DFT results

Q: What does evGW0@PBEsol give for BaSr<sub>5</sub>ZrO<sub>8</sub> (Immm, no. 71)?
A: The theoretical bandgap is 5.11 eV.

Q: What does PET-OMat-S (machine-learned potential) give for LaAlSe<sub>2</sub> (Pmc2<sub>1</sub>, no. 26)?
A: The atomic volume is 25.1 Å³/atom.

Task: estimate the r²SCAN+SOC result for a neutral Nb-on-Hf antisite (site 2 of 2) in Hf3ZrNb2N6 (P-6m2) (48-atom cell).
Answer: density of states within about 0.4 eV of the Fermi energy 0.355 states/eV per atom

Q: What does HSE06 give for the (100) surface of Sc<sub>2</sub>Te (C2/m, no. 12) (15.0 Å film) (remark: doubtful: it includes the strain energy of another functional's geometry)?
A: The surface formation energy is 0.59 J/m^2.

Task: estimate the r²SCAN+SOC result for a copper atom occupying a palladium lattice site in Mg<sub>2</sub>YPd (Cmcm, no. 63) (1 in 6) (remark: doubtful: it includes the strain energy of another functional's geometry).
Answer: energy of substitution 1.44 eV

Task: estimate the MS2 result for Sb substituting for Si in SiGe (Pmma) (1 in 16).
Answer: theoretical width of the largest electronic gap close to E<sub>F</sub> 0.664 eV and theoretical energy of the lowest unoccupied state relative to the highest occupied state 0.000 eV
Experiment gives Si0.5Ge0.5 (alloy, amorphous) an optical gap of 1.45 eV (film, hydrogenated a-Si,Ge:H, about 50 at.% Ge, glow discharge, Tauc plot).

Q: What does r2SCAN give for a neutral platinum vacancy (10-fold site) in Ca<sub>2</sub>Pt<sub>6</sub>Si<sub>3</sub> (P31m, no. 157) (33-atom cell)?
A: The maximum host-atom displacement is 0.180 Å.

Q: What does HSE06 give for the (110) surface of LaCoPdP<sub>2</sub> (P4/nmm, no. 129) (4.1 Å film) (remark: doubtful)?
A: The theoretical bandgap is 0.20 eV.

Q: What does PBEsol give for a gadolinium atom occupying a lanthanum lattice site in K<sub>3</sub>LaF<sub>6</sub> (C2/m, no. 12) (1 in 4)?
A: The total spin magnetic moment of the cell is 7 Bohr magnetons and the largest single-site spin moment (m<sub>max</sub>) is 6.848 Bohr magnetons.

Q: What does PET-OMAD-S (machine-learned potential) give for the (110) surface of Sc<sub>4</sub>TiIr<sub>5</sub> (P4/mmm, no. 123) (8.7 Å film)?
A: The surface formation energy is 2.00 J/m^2.

Task: estimate the LDA result for HfScNi<sub>2</sub>Al<sub>10</sub> (I4/mmm, no. 139) (remark: doubtful: it includes the strain energy of another functional's geometry).
Answer: ΔH<sub>f</sub> -0.48 eV/atom

Q: What does PBEsol give for a lithium atom occupying a scandium lattice site in zircon ScVO<sub>4</sub> (1 in 6) (remark: doubtful: the moment doesn't fit the electron count, so bands are partly filled on this k-mesh)?
A: The total spin magnetic moment of the cell is 0.922 Bohr magnetons and the largest single-site spin moment (m<sub>max</sub>) is 0.065 Bohr magnetons.

Task: estimate the r²SCAN+rVV10 result for CoNi<sub>3</sub>Pt<sub>4</sub>Se<sub>16</sub> (P1, no. 1).
Answer: density ρ 8.095 g/cc, mean NN distance 2.412 Å, lattice parameter a 8.102 Å, lattice constant b 8.107 Å, length of lattice vector c 8.866 Å and average distance d<sub>avg</sub> from Co to the 6 nearest atoms 2.378 Å

Task: estimate the optPBE-vdW result for La<sub>2</sub>Au<sub>2</sub>Ga (P4/mbm, no. 127).
Answer: density of states within about 0.4 eV of the Fermi energy 0.746 states/eV per atom

Task: estimate the HSE06 result for the (010) surface of Ti2GaGe3 (Amm2) (10.9 Å film).
Answer: density of states within about 0.2 eV of the Fermi energy 0.416 states/eV per atom

Q: What does PBEsol give for a magnesium atom occupying a cobalt lattice site (12-fold site) in Co<sub>4</sub>N (Pm-3m, no. 221) (12.5% Mg)?
A: The lattice parameter a is 3.702 Å, the average bond length at the dopant site (12 nearest neighbors) is 2.618 Å and the relative variation of the volume per atom is 2.656 %.

Q: What does TPSS give for a neutral lanthanum vacancy (5-fold site) in La<sub>2</sub>Sb (P4/nmm, no. 129) (24-atom cell)?
A: The density of states within about 0.4 eV of the Fermi energy is 1.157 states/eV per atom.

Q: What does SOGGA give for ZrTi<sub>3</sub>CrC<sub>5</sub> (R3m, no. 160)?
A: The density of states within about 0.4 eV of the Fermi energy is 0.379 states/eV per atom.

Task: estimate the PET-MAD-S 1.6 (machine-learned potential) result for Sc<sub>3</sub>As<sub>2</sub>S (C2/m, no. 12).
Answer: G<sub>H</sub> 58.66 GPa, E<sub>Hill</sub> 143.2 GPa, Poisson's ratio (Voigt–Reuss–Hill average) 0.220, v<sub>L</sub> (polycrystal) 6.048 km s⁻¹, polycrystalline transverse sound velocity 3.623 km s⁻¹ and Debye characteristic temperature from elastic data 442.5 K

Q: What does WC give for KMnVF<sub>6</sub> (P312, no. 149) (remark: doubtful: it includes the strain energy of another functional's geometry)?
A: The ΔH<sub>f</sub> is -2.79 eV/atom.

Q: What does PBEsol give for the (10-10) surface of Sc<sub>4</sub>Rh<sub>2</sub>CoPd (R-3m, no. 166) (6.5 Å film)?
A: The work function is 3.41 eV.

Task: estimate the optPBE-vdW result for Cs<sub>3</sub>KNiO<sub>4</sub> (Cm, no. 8) (remark: doubtful: it includes the strain energy of another functional's geometry).
Answer: ΔH<sub>f</sub> -1.25 eV/atom

Task: estimate the SevenNet-0 (machine-learned potential) result for KNa<sub>5</sub>P<sub>2</sub> (P-6m2, no. 187).
Answer: max. Γ phonon freq. (computed cell) 243.8 1/cm

Q: What does rSCAN give for Sr2Zn3InGe4 (P-4m2)?
A: The density of states within about 0.4 eV of the Fermi energy is 0.212 states/eV per atom.

Q: What does LDA give for the (001) surface of Sc<sub>2</sub>Ti<sub>2</sub>Sn<sub>2</sub>N (I4/mmm, no. 139) (7.4 Å film) (remark: doubtful: it includes the strain energy of another functional's geometry)?
A: The surface formation energy is 0.82 J/m^2.

Task: estimate the vdW-DF-cx result for a neutral selenium vacancy (3-fold site) in PdV<sub>2</sub>S<sub>2</sub>Se<sub>4</sub> (C2/m, no. 12) (27-atom cell, from the pure elements) (remark: doubtful: it includes the strain energy of another functional's geometry).
Answer: formation enthalpy 2.06 eV

Q: What does LDA+U give for US2Cl2 (No. 166)?
A: The atomic volume is 25.3 Å³/atom.

Q: What does r²SCAN+SOC give for the (110) surface of RuPt<sub>8</sub> (I4/mmm, no. 139) (17.6 Å film)?
A: The work function is 5.60 eV.

Q: What does r2SCAN give for Cu (R-3m, no. 166)?
A: The lattice parameter a is 2.521 Å, the length of lattice vector c is 18.70 Å, the density ρ is 9.226 g/cc, the mean NN distance is 2.521 Å and the separation of the closest pair of atoms is 2.521 Å.
Experimentally, Cu (Fm-3m) has a density of 8900 kg/m³ (300 K).

Q: What does HSE06 give for the Mn2YGeSi(1 0 0) surface (I4mm) (film 5.8 angstroms in thickness)?
A: The theoretical bandgap is 0.00 eV.

Task: estimate the HSE06 result for a (11-20) film of AlB2 (about 8 Å thick).
Answer: work function 4.98 eV

Task: estimate the HSE06 result for a lead atom occupying a scandium lattice site in SrSc<sub>2</sub>O<sub>4</sub> (Cmcm, no. 63) (1 in 12).
Answer: theoretical width of the largest electronic gap close to E<sub>F</sub> 1.729 eV, theoretical energy of the lowest unoccupied state relative to the highest occupied state 0.950 eV, total spin magnetic moment of the cell 1 Bohr magnetons and largest single-site spin moment (m<sub>max</sub>) 0.193 Bohr magnetons